Compound & System & Functional & Remark & Result \\
\hline
atomic Cl adsorbed on zinc-blende ZnS(110), with one H2S for each top Zn, a third of them split into SH and H & coverage 0.82 per nm² & HSE06-D3//r2SCAN+rVV10 & not checked against measurements; the surface is metastable, as it has a lower form; at best metastable, as a reacted form is lower in r2SCAN+rVV10 & adsorption energy (negative if bound) -1.28 eV; adsorption energy (against half a free Cl2 molecule) 0.03 eV \\
polar orthorhombic (Pca21) Hf0.5Zr0.5O2 with Ce on 9.38% of the cation sites & stress-free, one quasi-random Zr15Hf14Ce3O64 cell, lowest unconstrained path found for polarization reversal in 32 formula units & PBEsol & not checked against measurements; may be too low; the saddle is unconfirmed & switching barrier 36.5 meV per formula unit \\
gaseous ZrCp(NMe2)⁺ & rearranged, cation of: (cyclopentadienyl)(dimethylamido)zirconium & ωB97M-V//ωB97X-D3(BJ) & - & ground-state spin multiplicity 2 \\
gas-phase reaction CHCCHCHCCH → CHCCCCCH + H2 & - & optB88-vdW//PBE0-D3(BJ) & not checked against measurements & reaction enthalpy at 298 K 132.6 kJ/mol \\
gas-phase dissociative ionization e⁻ + InBr3(NHMe2) → InBr3 + HNMe2⁺ + 2 e⁻ & - & B2GP-PLYP-D3(BJ)//ωB97X-D3(BJ) & not checked against measurements & thermochemical threshold energy at 0 K 9.66 eV \\
a-InGaZnO$_4$:F_i & site-averaged, E$_F$ at the CBM, relative to ½F$_2$ & DD-PBE0 & a learned potential made the glass; not checked against measurements & formation energy (charge -1) -3.58 eV \\
tetragonal BaTiO$_3$ & substitutional Cl impurity at the O site (ClO), 1b site, CN = 2 (Ti), d$_{avg}$ = 2.05 Å & HSE06 & the perfect host is probably unstable at 0 K; this method missed its lab check on levels & zero phonon line (hole capture at charge 0) 3.18 eV; relaxation energy (hole capture at charge 0) 0.77 eV; mean phonon energy (hole capture at charge 0) 79 meV; lower bound on the Huang Rhys factor (hole capture at charge 0) 9.8; classical barrier to nonradiative capture (hole capture at charge 0) 1.89 eV; emission peak if radiative (hole capture at charge 0) 2.41 eV \\
hydroxylated monoclinic HfO2(-111), with 2.3 terminal OH and 2.3 bridging OH per nm² & surface Hf atom (bonded to 6 O, and to O of the adsorbate; 1.8 Å below the adsorbate-free surface's top heavy atom) beside intact adsorbed iPrOH, coverage 0.76 per nm² & r2SCAN ΔSCF on r2SCAN+rVV10 geometries & its lab check passed, but had no case like this; its calibration, in a metal, may not carry over; less sure for a transition metal in a compound & core-level Hf 4f7/2 binding energy (from the vacuum level of the adsorbate-free surface, calibrated to one measured line) 21.49 eV \\